First-principles data

Q: What does a mean-field microkinetic model on rev-vdW-DF2 (worse than guessing on published processes) give for thermal ALD of CoSi on Co/Si-terminated CoSi(100) from Co(tmeda)Cl2, then SiHCl3, then H2 (doses: 10 Pa for 2 s then 100 Pa for 10 s then 100 Pa for 10 s, with 5 s purges, tmeda: tetramethylethylenediamine) (remark: this model missed its lab check; growth from the precursor alone may be false; the precursor already loosens a ligand as it lands; the model has no sink for the precursor's carbon, so any that stays limits growth; some by-products' volatility is assumed; no growth of CoSi; that may be false, as this functional puts deposition too far uphill)?
A: The net growth per cycle (GPC) of Co at 100 °C is 0.00 atoms/nm² and the net growth per cycle (GPC) of Si at 100 °C is 0.00 atoms/nm².

Q: What does transition-state theory with Eckart tunneling on PW6B95-D3(BJ)//ωB97X-D3(BJ) give for the gas-phase insertion Pt(CH3)2(cod) + SiF2 → Pt(SiF2CH3)(CH3)(cod) (cod: 1,5-cyclooctadiene) (remark: the same calculation in ωB97M-V missed its lab check on rates; overstated, as the saddle lies below the reactants; may be far slower at low pressure)?
A: The log10 rate constant (cm3 molecule-1 s-1, 100 °C, high-P limit) is -11.1, the log10 rate constant (cm3 molecule-1 s-1, 200 °C, high-P limit) is -12.0, the log10 rate constant (cm3 molecule-1 s-1, 300 °C, high-P limit) is -12.6 and the log10 rate constant (cm3 molecule-1 s-1, 400 °C, high-P limit) is -13.0.

Q: What does HSE06-D3(BJ)//r²SCAN+rVV10 give for H2 adsorbed on a full inhibitor layer of ethanol (bound by EtOH + OH* → C2H5O* + H2O; 5.9 per nm²) on OH-terminated amorphous HfO₂ (6.7 OH nm⁻²) (1.19 nm² cell) (remark: r2SCAN+rVV10 missed its lab check on layers' densities and losses; one patch of a glass that a learned potential made; the reference surface relaxed to a lower form)?
A: The molecular adsorption energy (negative if bound) is -0.14 eV.

Q: What does PBEsol ΔSCF on r²SCAN+rVV10 geometries give for a surface O atom (bonded to 2 Si, and to Zr of the adsorbate; 1.5 Å below the adsorbate-free surface's top heavy atom; one of 2 alike) beside intact adsorbed ZrCl4 on amorphous SiO₂ surface with Si-CH₃ species at an areal density of 4.1 nm⁻² (coverage 0.69 per nm²) (remark: its lab check passed, but had no case like this; one small patch, and a learned potential made the glass; at best metastable, as a reacted form is lower)?
A: The BE(O 1s) relative to E_vac of the surface prior to adsorption (single-line experimental calibration) is 537.72 eV and the O 1s chemical shift referenced to the substrate's own O 1s line is 0.42 eV.

Q: What does rev-vdW-DF2//r²SCAN+rVV10 give for the reaction RuO4 → RuO3* + O* at a full inhibitor layer of benzotriazole (bound by benzotriazole → C6H4N3* + ½ H2; 4.7 per nm²) on bare copper(111) (1.48 nm² cell) (remark: not checked against measurements; the inhibitors move aside, over an unknown barrier; the top may be a constrained point on the way into the layer)?
A: The energy of the transition state with respect to the separated reactants is 1.03 eV and the E_TS(inhibited) − E_TS(uninhibited), each at its best site is 2.83 eV.

Q: What does HSE06 give for one added water molecule (whole or as two hydroxyls) in amorphous In-Ga oxide (In:Ga = 3:1) (at a site beside a void where it rests at charge 0 as two hydroxyls, with O bonded to Ga at 1.85 Å, In at 2.14 Å, and O bonded to In at 2.13 Å, In at 2.63 Å) (remark: a learned potential made the glass; not checked against measurements, and a related check on crystals missed; one site in one model)?
A: The total energy of the two-hydroxyl configuration minus that of the molecular configuration is -0.10 eV.

Task: estimate the ωB97X-D3(BJ) result for gaseous CdI (name: cadmium monoiodide).
Answer: cadmium–iodine distance 2.650 Å

Task: estimate the r²SCAN+rVV10 result for a surface Ru atom (bonded to 9 Ru, and to O of the adsorbate; level with the adsorbate-free surface's top heavy atom) beside intact adsorbed BuOH on clean (0001) surface of ruthenium (coverage 0.99 per nm²).
Answer: minimum Ru–Ru bond length 2.60 Å, max. Ru-Ru bond distance 2.73 Å and Ru–O bond length to the adsorbate 2.24 Å

Q: What does r²SCAN+rVV10 give for a surface Si atom (bonded to 3 Si, and to N of the adsorbate; 0.3 Å below the adsorbate-free surface's top heavy atom; one of 2 alike) beside intact adsorbed Ta(NMe2)5 on bare Si(100), with buckled dimers (p(2×2)) (coverage 0.85 per nm²) (remark: partly dissociated, with a bond stretched by over 18%; at best metastable, as a reacted form is lower)?
A: The minimum Si–Si bond length is 2.35 Å, the max. Si-Si bond distance is 2.40 Å and the Si–N bond length to the adsorbate is 1.89 Å.

Task: estimate the r2SCAN result for PtAl (space group P2₁3) (remark: not checked against measurements).
Answer: bulk ballistic conductance per unit area along [101̄] at 300 K 0.196 ×10¹⁵ S/m²

Q: What does r²SCAN+rVV10 give for Hf adatom defect on a suspended 1T-HfSe₂ monolayer (remark: depends on the cell's size; not checked against measurements)?
A: The E_f^0 referenced to hcp hafnium is 1.94 eV, the neutral defect formation energy (Hf-rich) is 1.94 eV and the neutral defect formation energy (Se-rich) is 6.35 eV.

Q: What does ωB97X-D3(BJ) give for gaseous CoO2 (name: cobalt dioxide) (remark: a ground state's spin is unsure)?
A: The length of the shortest bond between central Co and ligand O is 1.624 Å, the longest Co–O distance from the central atom to a ligand is 1.770 Å and the O–Co–O interatomic angle is 180 °.